Co3Ni4Fe (P2/m)
functional: optB88-vdW
D(E) averaged from about 0.2 eV below to about 0.2 eV above E$_F$: 1.134 states/eV per atom
spin polarisation of the electronic states near the Fermi level: -71.36 %
largest local spin magnetic moment μ$_{spin}$: 2.595 Bohr magnetons

LaY$_3$O$_6$ (#146), ε$_{biax}$ = +2.4% in the (0001) plane, all other strains zero
functional: PET-OMat-S (machine-learned potential)
E$_{strain}$: 18.52 meV/atom
average in-plane stress (σ$_{xx}$ + σ$_{yy}$)/2 (tensile > 0): 7.626 GPa

Ta$_2$Pt$_3$SSe$_9$ (#156)
functional: optB88-vdW
remark: doubtful: it includes the strain energy of another functional's geometry
heat of formation: -0.5 eV atom⁻¹

Ge3Si (R3m), -2.4% biaxial strain in the (11-20) plane
functional: GFN1-xTB (tight binding)
remark: without LO-TO splitting
highest phonon wavenumber at q = 0 (without LO–TO splitting): 345 cm-1